vdW-DF-cx predicts that PSF$_{3}$ (space group No. 31) (under 2 GPa pressure) has a m$_{e}$* of 1.73 m₀.
DFT-r2SCAN predicts that Rh4Fe (space group R-3m) (at 8 GPa) (remark: doubtful) has a volume per atom of 13.1 Å³ per atom.
DFT-r2SCAN gives Si$_{7}$C$_{3}$ (space group No. 8) a density of states within about 0.2 eV of the Fermi energy of 0.112 states/eV per atom.
DFT-PBEsol gives In$_{5}$RhHf (space group No. 123) a ΔE$_{f}$ of -0.24 eV atom⁻¹.
DFT-PBEsol gives Ba4CuAuSb2 (space group P4/mmm) (remark: doubtful: the gap is so narrow that the bands may be inverted) a m$_{e}$* of 0.14 m₀.
DFT-HSE06 gives SnTi$_{3}$ (space group No. 221) (under +2.25% shear between [110] and [001]) a computed E$_{gap}$ of 0.00 eV.
DFT-PBEsol predicts that SnUS (space group No. 129) has a ΔE$_{f}$ of -0.85 eV atom⁻¹.
DFT-r2SCAN gives ZrCuF$_{6}$ (space group No. 2) a computed E$_{gap}$ of 0.86 eV.